Simulation summary

Formula & Case & Method & Remark & Result \\
\hline
(2×1)-reconstructed Si(001) with all other surface sites left bare & band of the Si-Cl stretch of Cl bonded to Si (mixed with the motion of the slab's own bonds; one mode per cell) at the reacting site before the step Cl* + H* → HCl(g) (at the two atoms of one dimer (Si-Cl and Si-H)), A$_{cell}$ = 2.4 nm² & DFT (PBEsol) & - & average length of the bonds undergoing the stretching vibration 2.084 Å \\
amorphous SiO$_2$ with 4.1 OH/nm² & band of the antisymmetric C-H stretch of CH3 bonded to O (4 modes per cell) at the reacting site after the step O-H* + SiPh(OMe)3 → O-SiPh(OMe)2* + MeOH, A$_{cell}$ = 1.5 nm² & r²SCAN+rVV10 & one small patch, and a learned potential made the glass; the product may have lower forms & average length of the bonds undergoing the stretching vibration 1.092 Å; bond-projected interatomic force constant in Cartesian coordinates 30.1 eV/Å² \\